DFT results

compound  space group  case  theory  remark  result  expt.
Ti3WHfC5  R3m  neutral Ti vacancy (site 3 of 3), 40 atoms per supercell, pure elements as reference  DFT-PBEsol  -  formation energy E_f 9.3 eV  -
ZnSr2O3  Immm  neutral Zn vacancy, 30-atom host supercell  r2SCAN0  -  calculated HOMO-LUMO gap 1.999 eV; net spin magnetisation per cell 2 μB; maximum atom-resolved spin moment 0.371 μB  -
Al3BP3As  Pmm2  (100) surface plane, t_film = 9.2 Å  DFT-r2SCAN  -  calculated minimum direct energy gap 0.951 eV  -
Ga2Ir2Fe2TiHf  P-4m2  neutral Ti vacancy, 32-atom host supercell  PBEsol+DMFT  -  largest persistent d-electron local moment in the paramagnet 1.084 μB; largest instantaneous d-shell moment m_inst 1.981 μB  -
Ni3AgAl4  P4/mmm  (110) surface, 4.1 Å film  DFT (LDA)  doubtful  DOS near E_F (about ±0.2 eV) 0.483 states/eV per atom  -
Sn4In4Cd  Cm  -  OFR2  -  formation energy per atom 0.1 eV/atom  -
AgSc4Mg  P4/mmm  (101) surface plane, t_film = 12.6 Å  DFT-HSE06  -  DOS near E_F (about ±0.2 eV) 1.025 states/eV per atom  -
TiZr2HfS4O4  C2  -  DFT-HSE06  -  calculated E_gap 1.5 eV  -
GaHf4GeC2  P-6m2  -  MACE-MPA-0 (machine-learned potential)  -  elastic modulus C44 101.5 GPa; Poisson's ratio ν_H in the Hill approximation 0.253; polycrystalline longitudinal elastic wave velocity v_l 4.822 km/s; polycrystalline transverse sound velocity 2.774 km/s; Debye temperature from elastic constants 362.8 K  -
Au3Na2KP2  R-3m  -  PBEsol+D3(BJ)  -  calculated E_gap 0.2 eV  -
Ca2SnO4  Imma  -  DD-PBE0  -  calculated largest energy gap near the Fermi level 4.888 eV; calculated HOMO-LUMO gap 4.888 eV  Ca2SnO4 (Pbam): band gap 5.05 eV
GaMg8  I4/mmm  (001) surface plane, t_film = 8.8 Å  DFT-r2SCAN  -  mean nearest-neighbour distance 2.974 angstrom; extent of the slab's atomic coordinates along the surface normal 6.635 angstrom; shortest interatomic distance 2.901 angstrom  -
Pb2MgI6  C2/m  -  r2SCAN+D3(BJ)  -  average electron effective mass 0.42 m_0  -
SnGe2SiO8  Cmmm  neutral O vacancy (next to 2 Ge and 1 Sn), 24 atoms per supercell, pure elements as reference  rSCAN  doubtful: it includes the strain energy of another functional's geometry  formation energy E_f 4.5 eV  -
Y6SbTe3S2  C2/m  (010) surface plane, t_film = 18.5 Å  DFT-r2SCAN  -  work function Φ 2.8 eV  -
Mg3Ca4H14  P31m  neutral Mg-on-Ca antisite (site 2 of 2), 63-atom host supercell  DFT-HSE06  -  calculated largest energy gap near the Fermi level 4.153 eV; calculated HOMO-LUMO gap 4.153 eV  -